First-principles data

wet-etch step in which HF in water breaks the Ga-N bond of the GaN cluster model Ga(NH2)2(NH3)-NHGa(NH2)2(NH3), 3 extra explicit H2O, [etchant] = 1 M, incoming ligand coordinates to the metal first by LC-ωPBE-D3(BJ)/SMD//B3LYP-D4 (remark: this method missed its lab check; the metal has fewer neighbors than in many solids, so may react far more easily than its film; the metal may hold too few waters; ωB97M-V's barriers on metals are below measured ones; forms with a further bridge, which can be much lower, were left out) → Gibbs energy barrier at 25 °C (largest rise from the reactants or any minimum reached first) 70.5 kJ/mol, log10 of the Eyring rate per bond in s⁻¹ (25 °C, 1 mol/L of etchant) 0.4
a-InZnO (In:Zn = 2:1), O atom (bonded to 4 In; 2.92 Å from the defect) at an O vacancy holding two H (charge +2; as one H on metal and a hydroxyl; the missing O was bonded to 2 In and 2 Zn; nearest metals Zn at 2.2 Å, In at 2.2 Å, Zn at 2.3 Å, In at 2.6 Å and In at 2.9 Å) by HSE06 on r²SCAN geometries (remark: such values missed their lab check; a learned potential made the glass; includes a lasting rearrangement of the glass) → quadrupole coupling C_Q of ¹⁷O 2.10 MHz
gas-phase dissociative ionization e⁻ + V(OH)(OEt)3 → V(OH)(OEt)2 + OEt⁺ (rearranged) + 2 e⁻ by PBE0-D3(BJ)//ωB97X-D3(BJ) (remark: not checked against measurements) → thermochemical threshold energy at 0 K 9.71 eV
H-terminated Ge(100)-(2×1) with one H per dimer atom, reaction Ge-H* + Ti(NMe2)4 → Ge-NMe2* + TiH(NMe2)3 (ligand's swap with surface hydrogen), 1.28 nm² slab cell by r²SCAN+rVV10 (remark: not checked against measurements; a lower path may exist) → activation barrier (from the adsorbed state) 0.95 eV, transition-state energy (relative to the separated reactants) 0.30 eV, reverse barrier (from an intermediate) 0.19 eV, overall barrier (largest rise from any state to a later one, desorption included) 1.50 eV
Al(acac)(CH3) adsorbed on Al/Ru-terminated RuAl(110), acac: acetylacetonate by rev-vdW-DF2 (remark: this method missed its lab check) → formation energy (against Al(s), CH4(g), H2O(g) and H2(g)) 1.87 eV
Al-Sb bond oxidation in an aqueous medium with H2O2 as the oxidizing agent (AlSb represented by an Al(OH)2(H2O)-SbH2 cluster), 3 extra explicit H2O, [etchant] = 1 M, multistep oxidation, not the lowest path found by PBE0-D3(BJ)/SMD//B3LYP-D4 (remark: this method missed its lab check; the metal has fewer neighbors than in many solids, so may react far more easily than its film; the metal may hold too few waters; ωB97M-V's barriers on metals are below measured ones) → Gibbs energy barrier at 25 °C (largest rise from the reactants or any minimum reached first) 43.6 kJ/mol
amorphous oxide with a metal composition of In:Ga:Zn = 1:3:2, metal with a share of the trapped electrons at an O vacancy (charge 0) by r2SCAN (remark: such values missed their lab check; a learned potential made the glass; some sites include a lasting rearrangement of the glass) → size of the quadrupole coupling C_Q of ⁶⁷Zn (mean over 7 sites where that is Zn) 21.5 MHz, size of the quadrupole coupling C_Q of ⁶⁷Zn (lowest of 7 sites where that is Zn) 12.8 MHz, size of the quadrupole coupling C_Q of ⁶⁷Zn (highest of 7 sites where that is Zn) 36.5 MHz, scatter (1σ) of the size of the quadrupole coupling C_Q of ⁶⁷Zn (over 7 sites where that is Zn) 7.9 MHz, size of the quadrupole coupling C_Q of ⁷¹Ga (mean over 35 sites where that is Ga) 18.6 MHz, size of the quadrupole coupling C_Q of ⁷¹Ga (lowest of 35 sites where that is Ga) 5.4 MHz
the aqueous oxidation of the Ge-Se bond of GeH2(OH)-SeGeH3 (a cluster model of GeSe) by Br2, 3 further explicit waters, etchant at 1 mol/L, multistep oxidation by ωB97M-V/SMD//B3LYP-D4 (remark: this method missed its lab check; a lower path may exist; rough, as its top isn't a saddle) → gas-phase electronic part of the Gibbs energy barrier at 25 °C -78.4 kJ/mol, continuum solvation part of the Gibbs energy barrier at 25 °C 41.3 kJ/mol, zero-point part of the Gibbs energy barrier at 25 °C 7.7 kJ/mol, thermal enthalpy part of the Gibbs energy barrier at 25 °C -1.4 kJ/mol, entropic (-TΔS) part of the Gibbs energy barrier at 25 °C 56.8 kJ/mol